Calculated properties

I41/amd HfSiO4(101) on P-4m2 HgCdTe2(100) [zincblende (110)] by r²SCAN+rVV10 with HSE06 band edges -> valence band offset ΔEv (positive if lower in HgCdTe2) -3.08 eV, conduction band offset ΔEc (positive if lower in HgCdTe2) 3.77 eV
Cu (111)/CaBr2 (010) stack, lattice match 2 by r²SCAN+rVV10 -> closest atomic contact across the interface 2.60 Å, interface dipole Δ -0.0167 eV
K2S (111)/Si (111) stack by r²SCAN+rVV10 -> closest atomic contact across the interface 3.24 Å
HfO2 with a Ta3Rh metal gate by DFT (r2SCAN) (remark: a learned potential made the glass) -> vacuum work function of the electrode cleaved from the insulator 4.03 eV, unrelaxed work of adhesion 3.29 J/m²
GaPO4 (0001)/SnO2 (100) stack, lattice match 2 by r²SCAN+rVV10 -> work of separation (WoS) 1.15 J/m², closest atomic contact across the interface 1.76 Å, interface dipole Δ -1.02 eV
P42/mnm MgH2(110) on Pa-3 ZnSe2(110), fit 2 by r²SCAN+rVV10 with HSE06 band edges -> valence band offset ΔEv (positive if lower in ZnSe2) -2.60 eV, conduction band offset ΔEc (positive if lower in ZnSe2) 0.630 eV
zincblende zinc(II) sulfide by hybrid DFT (HSE06) -> calculated minimum direct energy gap 3.38 eV [experiment: band gap 3.6 eV (sphalerite)]
MgTe2O5 (110)/InN (11-20) stack, lattice match 2 by r²SCAN+rVV10 -> work of separation (WoS) 1.27 J/m², closest atomic contact across the interface 2.08 Å, interface dipole Δ 1.03 eV
Fm-3m Al(110) on I-4 Zr3Te(110) by r²SCAN+rVV10 -> work of separation (WoS) 3.86 J/m², closest atomic contact across the interface 2.74 Å, contact potential difference Φ(Al) − Φ(Zr3Te) 0.689 eV
rhombohedral elemental antimony by r²SCAN+rVV10 -> calculated band gap Eg 0.0 eV [experiment: Sb (amorphous): band gap 0.1 eV]
amorphous Al0.9Ba0.1O1.45 on GaN by r²SCAN with hybrid band edges (remark: a learned potential made the glass) -> valence band offset ΔEv (positive if lower in Al0.9Ba0.1O1.45) 1.23 eV
SiO2 (100) [P41212] covered by SiGe (110) by r²SCAN+rVV10 with HSE06 band edges -> valence band offset ΔEv (positive if lower in SiO2) 3.84 eV, conduction band offset ΔEc (positive if lower in SiO2) -2.71 eV
InAlSb (In content 62.5%)–InSb heterointerface, pseudomorphic on InSb(001) by HSE06 + SOC -> conduction band offset ΔEc (positive if lower in In0.625Al0.375Sb) -0.379 eV, valence band offset ΔEv (positive if lower in InSb) -0.0729 eV, calculated band gap Eg of In0.625Al0.375Sb 0.528 eV, calculated band gap Eg of InSb 0.0771 eV
bilayer HfNBr (space group 59) by r²SCAN+rVV10 -> reversible work of separation per unit interface area 0.228 J/m², tangential stiffness 16.3 GPa/nm, spacing between the closest atomic planes of the two layers 2.79 Å
MgCdZn2S4 (space group I-4) by hybrid DFT (HSE06) -> calculated band gap Eg 3.2 eV
MnSb (10-10)/Mo3Te4 (01-12) stack by r²SCAN+rVV10 -> work of separation (WoS) 0.772 J/m², closest atomic contact across the interface 2.65 Å, contact potential difference Φ(MnSb) − Φ(Mo3Te4) -0.577 eV